Calculated properties

PBEsol predicts that a (110) slab of AlNiRh2 (Fm-3m) (8.3 Å film) has a DOS within ~0.2 eV of EF of 1.243 states/eV per atom, a spin polarization near the Fermi level of -17.80 % and a maximum site-projected spin moment of 0.777 Bohr magnetons.
r2SCAN predicts that V(Sc)^0 (3-fold site) in Sc4SeS2 (R-3m) (28-atom cell, from the pure elements) has a defect formation energy of 2.27 eV.
SevenNet-0 (machine-learned potential) gives Rb3KThSe4 (P1) an enthalpy of formation of -1.43 eV atom⁻¹.
r2SCAN predicts that a film, in (010) orientation, of ZnBaP (about 12 Å thick (on the ordered crystal's own axes), with Cd for the outermost Zn) has a calculated energy band gap of 0.32 eV.
WC predicts that the (010) surface of ZnBi2F8 (C2/m) (3.7 Å film) has an ionization potential (IP) of 7.49 eV.
r2SCAN predicts that a (10-10) slab of ZnPt2RhSc4 (R-3m) (6.6 Å film) has a DOS within ~0.2 eV of EF of 0.709 states/eV per atom.
PBEsol gives CrBaS3 (P63/mmc) a calculated energy band gap of 0.00 eV.
HSE06 predicts that a sheet of WSnS4 (remark: doubtful) has a DOS within ~0.4 eV of EF of 0.262 states/eV per atom.
HSE06+D3(BJ) gives Mg substituting for Si in orthorhombic SiS2 (Ibam) (1 in 12) a calculated widest gap in the density of states around EF of 3.129 eV, a calculated ε(lowest unoccupied) − ε(highest occupied) of 0.430 eV, a total magnetization of the cell of 2 Bohr magnetons and a maximum site-projected spin moment of 0.246 Bohr magnetons.
PBEsol gives UNa2O3 (C2/m) a maximum site-projected spin moment of 1.561 Bohr magnetons.
PBEsol predicts that the (11-20) surface of MgHg3Te4 (R3m) (6.9 Å film) has a surface formation energy of 0.24 J m-2.
LDA gives a (101) slab of tetragonal IrV (4.4 Å film) (remark: doubtful: it includes the strain energy of another functional's geometry) a surface formation energy of 3.04 J m-2.
LDA gives Al2CuIrRu2 (P4/mmm) a DOS within ~0.2 eV of EF of 0.995 states/eV per atom.
HSE06 gives AgBa2Si (R3m) a DOS within ~0.2 eV of EF of 0.437 states/eV per atom and a Fermi velocity averaged over the Fermi surface of 3.545 10⁵ m/s.
PBEsol gives a neutral Li vacancy (site 2 of 3) in Li7NbO6 (R3) (28-atom cell) a total magnetization of the cell of 1 Bohr magnetons and a maximum site-projected spin moment of 0.275 Bohr magnetons.
PBEsol predicts that Ru2TiTa (P4/mmm) has a volume of 14.8 Å³/atom.